rutile TiO₂, O vacancy (VO), q = +2 / r2SCAN (remark: such values missed their lab check, which had only other elements) / initial-state E_B(defective) − E_B(pristine) for Ti 2p, averaged over 2 atoms 2.2 Å from the defect center: -0.37 eV / initial-state Ti 2p BE shift vs. pristine bulk (one atom, 2.3 Å from defect center): -0.43 eV
Ca-doped m-Hf₀.₅Zr₀.₅O₂ (P21/c), 6.25 cat% Ca, with 3.12% compensating O vacancies, polar-phase (111) in-plane lattice, ε_∥ = 0%, this phase in its lowest-energy epitaxial orientation, single quasirandom Hf₁₅Zr₁₅Ca₂O₆₂ supercell / r2SCAN (remark: not checked against measurements; the monoclinic phase is strongly distorted) / ⟨ε^S⟩, static relative permittivity: 23.2 / strain-clamped static permittivity along the film normal, long axis at ~55° and twofold axis at ~55° to the normal, normal within its acute angle: 20.8 / ε_∞ (mean): 4.57 / minimum principal static dielectric constant (clamped, constant strain): 16.7 / intermediate principal static dielectric constant (strain-clamped): 22.6 / greatest principal value of the static relative permittivity tensor at zero strain change: 30.1
clean Si(001)-2×1, reaction SiH2Cl2(g) → SiHCl2* + H* (dissociative adsorption) at neighbouring atoms of two dimers in one row (bare Ge and bare Ge), 2.36 nm² cell / transition-state theory on r2SCAN+rVV10 (remark: this method missed its lab check on barriers; a state with two lone dangling bonds may have a lower, spin-polarized form) / log10 of the rate coefficient in s⁻¹ for crossing the barrier out of the adsorbed state at 800 °C: 9.9 / log10 of the rate coefficient in s⁻¹ for crossing the barrier out of the adsorbed state at 1000 °C: 10.2
the gas-phase dissociative electron attachment e⁻ + ZnMeEt → ZnMe + C2H5⁻ / CCSD(T)//ωB97X-D3(BJ) (remark: not checked against measurements) / thermochemical threshold E_th(0 K): 3.23 eV
Zn(C2H5)F adsorbed on Mo(110) / detailed balance with unit sticking on rev-vdW-DF2 (remark: this method missed its lab check on binding energies; some starts fell apart, so it may be short-lived) / log₁₀ of the desorption rate coefficient in s⁻¹ at 200 °C: -2.1 / log₁₀ of the desorption rate coefficient in s⁻¹ at 300 °C: 1.2 / log₁₀ of the desorption rate coefficient in s⁻¹ at 400 °C: 3.6
Al(CH₃)Cl₂(ads) → Al(CH₃)Cl(ads) + Cl(ads) on the Cu(111) surface / harmonic transition-state theory on optB88-vdW//rev-vdW-DF2 (remark: the same calculation in rev-vdW-DF2 missed its lab check on barriers) / decadic logarithm of the forward rate coefficient in s⁻¹ at 200 °C: 9.8 / decadic logarithm of the forward rate coefficient in s⁻¹ at 300 °C: 10.4 / decadic logarithm of the forward rate coefficient in s⁻¹ at 400 °C: 10.8 / log10 of the site-normalized backward rate constant in s⁻¹ at unit coverages, 300 °C: 12.1 / common logarithm of the reaction probability per molecule striking the surface from the gas at 300 °C: 0.0
cubic Pt (Fm3̄m), B–vacancy complex / RPBE on rescaled r2SCAN geometries (remark: not checked against measurements; run without spin, though r2SCAN would give the crystal moments) / base-10 logarithm of the number of vacancies per host atom needed to bind half of the boron atoms at 100 °C: -2.7 / base-10 logarithm of the number of vacancies per host atom needed to bind half of the boron atoms at 400 °C: -1.9 / base-10 logarithm of the number of vacancies per host atom needed to bind half of the boron atoms at 800 °C: -1.5
amorphous HfO₂ surface with OH at an areal density of 6.7 nm⁻², In atom (bonded to 3 C, and to O of the surface) of intact adsorbed InMe3, 0.84 nm⁻² coverage / r2SCAN ΔSCF on r2SCAN+rVV10 geometries (remark: its lab check passed, but had no case like this; one small patch, and a learned potential made the glass; its calibration, in a metal, may not carry over) / binding energy E_b of the indium 3d5/2 level with respect to the vacuum level of the surface without adsorbates (calibrated to one measured line): 447.96 eV